clean bixbyite In2O3(111) surface, surface In atom (bonded to 5 O; 0.9 Å below the adsorbate-free surface's top heavy atom) beside intact adsorbed MoF6, coverage 0.56 per nm² | r2SCAN ΔSCF on r2SCAN+rVV10 geometries (remark: its lab check passed, but had no case like this; partly dissociated, with a bond stretched by over 18%; at best metastable, as a reacted form is lower; a bond of the surface opens) | In 3d5/2 BE shift from the substrate signal 0.06 eV | initial-state part of BE(In 3d5/2) − BE(substrate In 3d5/2) -0.04 eV | final-state term of ΔE_B(In 3d5/2) relative to the substrate peak 0.10 eV